Computed values

With r2SCAN (VASP), we obtain for Pb substituting for Si at the (111) coherent twin boundary in cubic silicon (space group #227) (charge state 0) a Bader charge of Pb at the site nearest the fault plane of -0.2 e, a closest lead–silicon contact at the position nearest the plane of the fault of 2.578 Å, a Pb off-site displacement (site nearest the fault plane) of 0.01 Å, a Bader charge of Pb far from the fault of -0.2 e, a shortest Pb–Si bond length far from the fault of 2.575 Å and an off-site shift Δr(Pb) at a site remote from the fault of 0.00 Å.
Calculations on a Pb_Zr center in monoclinic zirconium oxide (charge -2, atom: Pb with 7 O at 2.26 to 2.56 Å, part of the defect) with r2SCAN yield a Pb Bader charge q (ground state) of 1.44 e.